HgRb₂GeO₄ [I4̄] / r2SCAN shifted to the HSE06 gap / refractive index at 589 nm (across c): 1.93 / refractive index at 589 nm (along c): 1.86
RhLa₃O₆ [R3̄] / r2SCAN shifted to the HSE06 gap / refractive index at 589 nm (across c): 2.23 / refractive index at 589 nm (along c): 2.11
Cr2MoSiO6 [P1] / r2SCAN+U shifted to the HSE06 gap / refractive index at 589 nm (at 20° from c): 2.24 / refractive index at 589 nm (at 29° from a): 2.27 / refractive index at 589 nm (at 61° from b): 2.38
Cs2MnRhS4 [C2/c] / r2SCAN+rVV10 shifted to the HSE06 gap / refractive index at 589 nm (at 11° from c): 1.67 / refractive index at 589 nm (at 38° from a): 1.89 / refractive index at 589 nm (at 7° from b): 2.78
C₂₆H₃₈N₆S₂ [P1̄] / r2SCAN+rVV10 shifted to the HSE06 gap / refractive index at 589 nm (at 42° from b): 1.66 / refractive index at 589 nm (at 48° from a): 1.79 / refractive index at 589 nm (at 39° from c): 1.87
GaPb₂NaBr₆ [R3] / r2SCAN shifted to the HSE06 gap + spin-orbit coupling / refractive index at 589 nm (across c): 2.36 / refractive index at 589 nm (along c): 2.34
K₂IrCl₅·H₂O [Pnma] / r2SCAN shifted to the HSE06 gap / refractive index at 589 nm (along a): 1.74 / refractive index at 589 nm (along b): 1.81 / refractive index at 589 nm (along c): 1.79
PtPdAgF₆ [P4₂nm] / r2SCAN shifted to the HSE06 gap / refractive index at 589 nm (across c): 1.13 / refractive index at 589 nm (along c): 0.48
Ca2AgNi2V3O12 [I41/acd] / r2SCAN+U shifted to the HSE06 gap / refractive index at 589 nm (across c): 2.18 / refractive index at 589 nm (along c): 2.17
MnPbCl₆ [R3̄m] / r2SCAN+U+rVV10 shifted to the HSE06 gap / refractive index at 589 nm (across c): 2.78 / refractive index at 589 nm (along c): 3.10
C12H2F8N2 [P21/c] / r2SCAN+rVV10 shifted to the HSE06 gap / refractive index at 589 nm (at 59° from c): 1.44 / refractive index at 589 nm (along b): 2.08 / refractive index at 589 nm (at 28° from a): 2.30
Ca2Mg2GeSi [P4mm] / r2SCAN shifted to the HSE06 gap / refractive index at 589 nm (across c): 5.33 / refractive index at 589 nm (along c): 5.64
K2SnO3 [Pnma] / r2SCAN shifted to the HSE06 gap / refractive index at 589 nm (along a): 1.77 / refractive index at 589 nm (along b): 1.73 / refractive index at 589 nm (along c): 1.73
U₂PdS₄ [Fdd2] / r2SCAN shifted to the HSE06 gap / refractive index at 589 nm (along a): 3.08 / refractive index at 589 nm (along b): 3.50 / refractive index at 589 nm (along c): 3.57
CrFe₄LaSr₄O₁₅ [Cm] / r2SCAN+U shifted to the HSE06 gap / refractive index at 589 nm (along b): 2.27 / refractive index at 589 nm (nearly perpendicular to the bc plane): 3.27 / refractive index at 589 nm (at 7° from c): 3.72
InSe₂ [C2/m] / r2SCAN+rVV10 shifted to the HSE06 gap / refractive index at 589 nm (along b): 3.50 / refractive index at 589 nm (nearly perpendicular to the bc plane): 3.53 / refractive index at 589 nm (at 4° from c): 3.91
AlCaGeF [P4/nmm] / r2SCAN shifted to the HSE06 gap / refractive index at 589 nm (across c): 4.14 / refractive index at 589 nm (along c): 3.26
PuBiLi₂S₄ [P2/m] / r2SCAN shifted to the HSE06 gap / refractive index at 589 nm (perpendicular to the bc plane): 2.63 / refractive index at 589 nm (along c): 2.77 / refractive index at 589 nm (along b): 2.84
PtLi₂H₄ [I4/mmm] / r2SCAN shifted to the HSE06 gap / refractive index at 589 nm (across c): 2.21 / refractive index at 589 nm (along c): 2.29
RbTlHgBr4 [P21/m] / r2SCAN+rVV10 shifted to the HSE06 gap / refractive index at 589 nm (along b): 1.99 / refractive index at 589 nm (at 31° from a): 2.08 / refractive index at 589 nm (at 12° from c): 2.14
ZnCdO₂ [Pna2₁] / r2SCAN shifted to the HSE06 gap / refractive index at 589 nm (along a): 2.23 / refractive index at 589 nm (along b): 2.24 / refractive index at 589 nm (along c): 2.32
PuNa₂SbS₄ [P2/m] / r2SCAN shifted to the HSE06 gap / refractive index at 589 nm (perpendicular to the ab plane): 2.53 / refractive index at 589 nm (along a): 2.86 / refractive index at 589 nm (along b): 2.90
Ag₇NbS₆O₂₄ [R3̄] / r2SCAN shifted to the HSE06 gap / refractive index at 589 nm (across c): 1.86 / refractive index at 589 nm (along c): 1.87
RbTl2VBr6 [R-3] / r2SCAN+U+rVV10 shifted to the HSE06 gap / refractive index at 589 nm (across c): 2.01 / refractive index at 589 nm (along c): 2.05
InTl₄Cl₅ [I4] / r2SCAN+rVV10 shifted to the HSE06 gap / refractive index at 589 nm (across c): 2.33 / refractive index at 589 nm (along c): 2.31
Y₂Ba₃O₅Cl₂ [I4/mmm] / r2SCAN shifted to the HSE06 gap / refractive index at 589 nm (across c): 1.89 / refractive index at 589 nm (along c): 1.90
YbCaRb₂Sb₂ [P4̄m2] / r2SCAN+rVV10 shifted to the HSE06 gap / refractive index at 589 nm (across c): 2.67 / refractive index at 589 nm (along c): 2.55
Ir₃PaBa₄O₁₂ [R3̄m] / r2SCAN shifted to the HSE06 gap / refractive index at 589 nm (across c): 2.33 / refractive index at 589 nm (along c): 4.62
C15H13NO [Cc] / r2SCAN+rVV10 shifted to the HSE06 gap / refractive index at 589 nm (at 50° from c): 1.74 / refractive index at 589 nm (along b): 1.85 / refractive index at 589 nm (at 22° from a): 2.19
TiSnP₂O₈ [P2₁/m] / r2SCAN+rVV10 shifted to the HSE06 gap / refractive index at 589 nm (at 38° from a): 1.98 / refractive index at 589 nm (at 47° from c): 2.11 / refractive index at 589 nm (along b): 2.16
C₁₇H₁₂BrClN₂O [P1̄] / r2SCAN+rVV10 shifted to the HSE06 gap / refractive index at 589 nm (at 36° from b): 1.72 / refractive index at 589 nm (at 27° from c): 1.82 / refractive index at 589 nm (at 36° from a): 2.16
ZnPbCl₄ [I4₁/amd] / r2SCAN+rVV10 shifted to the HSE06 gap / refractive index at 589 nm (across c): 1.96 / refractive index at 589 nm (along c): 1.97